DFT results

Sn7Si (P-43m), C substituting for Si, 1 in 4
functional: PBEsol+D3(BJ)
density of states within about 0.4 eV of the Fermi energy: 0.133 states/eV per atom

cuprite-type Ag2O (111) (Pn-3m), t_film = 8.0 Å
functional: vdW-DF-C09
ionisation energy: 5.06 eV

vulcanite CuTe (Pmmn)
functional: r2SCAN+D3(BJ)-ATM
density of states within about 0.4 eV of the Fermi energy: 0.376 states/eV per atom

TlI (I4/mmm), neutral I monovacancy, in-plane strain: +1% biaxial, plane: (001), cell size: 32 atoms, μ_I at the I-rich limit
functional: r²SCAN
remark: doubtful: it includes the strain energy of another functional's geometry
defect formation enthalpy ΔHf: 3.24 eV